When Sb2Ga2S3Te3 (space group R3m) is calculated with r2SCAN+rVV10, the ΔH$_{f}$ is -0.29 eV/atom. We ran r2SCAN+D3(BJ) on PdHBr6 (space group C2/m) and found that its ΔH$_{f}$ is -0.34 eV/atom. We ran DFT (PBEsol) on La$_{2}$VNiO$_{6}$ (space group #148) (remark: not the ground state) and found that its D(E) averaged from about 0.2 eV below to about 0.2 eV above E$_{F}$ is 0.569 states/eV per atom, its spin polarisation of the electronic states near the Fermi level is 41.10 % and its largest single-site spin moment (m$_{max}$) is 1.354 μB. We ran DFT (PBEsol) on Ag2CO3 (space group P21/m) (+2% uniaxial strain along [001]) (remark: doubtful: it relaxed to a cell whose proportions differ from the given one's by over 8%) and found that its m$_{e}$* is 0.79 m₀. We ran hybrid DFT (HSE06) on AgLi2IrH6 (space group P-3m1) (-1% biaxial strain in the (0001) plane) and found that its V/N is 10.6 Å^3/atom. We ran LAK on In4AlPSb4 (space group R3m) and found that its D(E) averaged from about 0.2 eV below to about 0.2 eV above E$_{F}$ is 0.034 states/eV per atom. When α-Zn$_{3}$P$_{2}$ ([001] axis strained uniaxially by +2.4%) is calculated with DFT (PBEsol) (remark: doubtful: the gap is so narrow that the bands may be inverted), the directional harmonic mean hole mass ⟨1/m$_{h}$*⟩⁻¹ is 0.194 m₀. When Li$_{2}$MgSnSe$_{4}$ (space group #82) is calculated with hybrid DFT (HSE06), the ΔH$_{f}$ is -1.08 eV/atom. When InTlF$_{6}$ (space group #148) is calculated with SevenNet-0 (machine-learned potential), the V/N is 16.6 Å^3/atom. We ran DFT (r2SCAN) on V$_{3}$W$_{3}$Sb$_{2}$ (space group #155) and found that its theoretical density is 12.54 g/cm³, its mean nearest-neighbour distance is 2.564 angstrom, its unit-cell parameter a is 7.093 angstrom, its cell parameter along the c axis is 8.643 angstrom and its average distance from the W site to its 14 nearest neighbors is 2.910 angstrom. We ran DFT (r2SCAN) on Ta$_{2}$V$_{3}$W (space group #166) and found that its V/N is 15.5 Å^3/atom. When YTaNi$_{2}$Sn$_{2}$ (space group #160) is calculated with DFT (LDA) (remark: doubtful: it includes the strain energy of another functional's geometry), the ΔH$_{f}$ is -0.56 eV/atom.